monoclinic AuNb8Se20 (space group C2/m, no. 12)
functional: r²SCAN+rVV10
E_f: -0.86 eV atom⁻¹

monoclinic La5Au3 (space group C2/m, no. 12)
functional: DFT-r2SCAN
Fermi-level density of states: 1.07 per eV per atom

orthorhombic Ba3LaY2Cu6O14 (space group Fmm2, no. 42)
functional: DFT-r2SCAN
cell volume per atom: 13.1 Å^3/atom

Cs2LiNiBr6 (space group P-3m1)
functional: DFT-r2SCAN
average on-site plus induced spin moment μ_s per Ni: 1 Bohr magnetons

Ti5CSb3 (space group P63/mcm)
functional: DFT-r2SCAN
cell volume per atom: 16.8 Å^3/atom

trigonal KPa(PO4)2 (space group P-3, no. 147)
functional: DFT-r2SCAN
cell volume per atom: 16.5 Å^3/atom

SbKr3F11 (space group P-1)
functional: r²SCAN+rVV10
E_f: -1.09 eV atom⁻¹

orthorhombic BaMgGaAl2 (space group Imm2, no. 44)
functional: DFT-r2SCAN
PDOS(E_F) of barium 5d orbitals per eV per atom of Ba: 0.53
PDOS(E_F) of gallium 4s orbitals per eV per atom of Ga: 0.019
PDOS(E_F) of gallium 4p orbitals per eV per atom of Ga: 0.41
PDOS(E_F) of aluminum 3p orbitals per eV per atom of Al: 0.32

monoclinic La4Ru2Ag3 (space group C2/c, no. 15)
functional: DFT-r2SCAN
E_f: -0.20 eV atom⁻¹

orthorhombic YAuZn (space group Pnma, no. 62)
functional: DFT-r2SCAN
unscreened Drude plasma energy: 4.05 eV
smallest principal Drude plasma energy ħω_p: 3.34 eV
lowest plasmon excitation energy: 7.18 eV
localised surface plasmon Q factor (−ε_1/ε_2) for 633 nm light: 0.71
solar absorptance of an opaque sample: 36 %
daylight transmittance of a 10 nm film: 38 %

Co2Pt7 (space group Fmmm)
functional: DFT-r2SCAN
plasma frequency ω_p: 6.05 eV
rms Fermi velocity ⟨v_F²⟩^(1/2): 5.06 ×10⁵ m/s
electrical resistivity times electron MFP: 7.89 ×10⁻¹⁶ Ω m²
ω_p,min: 5.09 eV
maximum plasma frequency: 6.67 eV
ρλ along the most favorable axis: 6.59 ×10⁻¹⁶ Ω m²

Ni3RuSi2 (space group Pmc21)
functional: DFT-r2SCAN
mean Bader atomic volume of nickel: 11.2 Å3
mean Bader atomic volume of ruthenium: 15.0 Å3
mean Bader atomic volume of silicon: 10.1 Å3

orthorhombic NaBa3Y3Si6O20 (space group Ama2, no. 40)
functional: DFT-r2SCAN
modulus of elasticity in shear: 49.0 GPa
Young's modulus E: 125 GPa
Poisson's ratio: 0.28
volumetric mass density: 4.12 g/cm3
bulk modulus (K): 94.6 GPa
elastic anisotropy (universal index): 0.12

orthorhombic ZnZr6N4 (space group Cmcm, no. 63)
functional: DFT-r2SCAN
Fermi-level density of states: 0.34 per eV per atom

monoclinic Sr3RhCu3 (space group C2/m, no. 12)
functional: DFT-r2SCAN
d_NN(Rh–Cu): 2.48 Å
shortest Cu–Cu bond length: 2.50 Å
d_NN(Sr–Cu): 2.95 Å
d_NN(Sr–Rh): 3.06 Å

monoclinic CaLa2YS4 (space group P2/m, no. 10)
functional: DFT-r2SCAN
plasma frequency ω_p: 4.21 eV
rms Fermi velocity ⟨v_F²⟩^(1/2): 6.20 ×10⁵ m/s
electrical resistivity times electron MFP: 18.1 ×10⁻¹⁶ Ω m²
ω_p,min: 3.99 eV
maximum plasma frequency: 4.46 eV
ρλ along the most favorable axis: 16.7 ×10⁻¹⁶ Ω m²

β-copper tetraborate
functional: DFT-HSE06
theoretical direct band gap: 4.39 eV

NiIrPt6 (space group I4/mmm)
functional: DFT-r2SCAN
Im ε_inter at ħω = 0.5 eV: 207
Im ε_inter at ħω = 0.75 eV: 118
Im ε_inter at ħω = 1 eV: 69
Im ε_inter at ħω = 1.25 eV: 52
Im ε_inter at ħω = 1.5 eV: 39
Im ε_inter at ħω = 2 eV: 26

trigonal K3Ag2CeBr9 (space group P-3m1, no. 164)
functional: r²SCAN+rVV10
distance to the convex hull: 75 meV/atom
cohesive energy E_c: 3.24 eV atom⁻¹
volumetric mass density: 3.87 g/cm3

cubic YMgPtZn (space group F-43m, no. 216)
functional: DFT-r2SCAN
theoretical electronic band gap E_g with SOC included: 0.00 eV

monoclinic MnAt2O6 (space group P2_1, no. 4)
functional: r²SCAN+U
distance to the convex hull: 31 meV/atom
volumetric mass density: 7.21 g/cm3
formation energy E_f calculated with spin–orbit coupling (SOC): -0.736 eV atom⁻¹

orthorhombic MgIrGe2 (space group Cmcm, no. 63)
functional: DFT-r2SCAN
modulus of elasticity in shear: 60.5 GPa
Young's modulus E: 156 GPa
Poisson's ratio: 0.29
volumetric mass density: 9.02 g/cm3
bulk modulus (K): 125 GPa
elastic anisotropy (universal index): 0.46

BaCaFeF7 (space group P21/c)
functional: DFT-HSE06
theoretical band-gap energy: 5.25 eV

SrMgCr(PO4)2 (space group P-1)
functional: r²SCAN+U
electron effective mass at 18° from [110]: 11 m_e
m_e* at 15° from the ab-plane normal: 30 m_e

triclinic C9H20Cl2O4Ti (space group P-1, no. 2)
functional: r²SCAN+rVV10
electron density-of-states effective mass: 21 m_e
N_C (300 K): 2.3e+21 cm^-3
energy separation between the two lowest conduction bands: 0.05 eV
hole effective mass: 13 m_e
m*_DOS,h: 11 m_e
effective density of states for holes at T = 300 K: 8.7e+20 cm^-3

Ag6TaVSe8 (space group P-4m2)
functional: r²SCAN+rVV10
modulus of elasticity in shear: 8.5 GPa
Young's modulus E: 22.9 GPa
Poisson's ratio: 0.34
volumetric mass density: 5.48 g/cm3
bulk modulus (K): 23.9 GPa
elastic anisotropy (universal index): 2.0

CsSrF3 (space group R-3c)
functional: DFT-r2SCAN
electron density-of-states effective mass: 0.47 m_e
N_C (300 K): 8.1e+18 cm^-3
energy separation between the two lowest conduction bands: 1.28 eV
hole effective mass: 6.8 m_e
m*_DOS,h: 36 m_e
effective density of states for holes at T = 300 K: 5.5e+21 cm^-3

rhombohedral Hf2Fe3Co (space group R-3m, no. 166)
functional: DFT-r2SCAN
modulus of elasticity in shear: 88.1 GPa
Young's modulus E: 224 GPa
Poisson's ratio: 0.27
volumetric mass density: 11.3 g/cm3
bulk modulus (K): 162 GPa
elastic anisotropy (universal index): 0.21

orthorhombic PaCoAu (space group Cmcm, no. 63)
functional: DFT-r2SCAN
mean Bader atomic volume of protactinium: 19.7 Å3
mean Bader atomic volume of cobalt: 13.8 Å3
mean Bader atomic volume of gold: 20.9 Å3

cubic HfNb3C4 (space group Pm-3m, no. 221)
functional: DFT-r2SCAN
unscreened Drude plasma energy: 6.74 eV
lowest plasmon excitation energy: 11.50 eV
localised surface plasmon Q factor (−ε_1/ε_2) for 633 nm light: 0.07
solar absorptance of an opaque sample: 42 %
daylight transmittance of a 10 nm film: 44 %
interband ε_2 averaged over 800–2500 nm: 14

orthorhombic SrCaTi2O6 (space group Cmcm, no. 63)
functional: DFT-r2SCAN
ΔE(VB1–VB2): 0.03 eV

orthorhombic ZrTiRh (space group Imma, no. 74)
functional: DFT-r2SCAN
PDOS(E_F) of zirconium 4d orbitals per eV per atom of Zr: 0.77
PDOS(E_F) of titanium 3d orbitals per eV per atom of Ti: 0.93
PDOS(E_F) of rhodium 4d orbitals per eV per atom of Rh: 0.21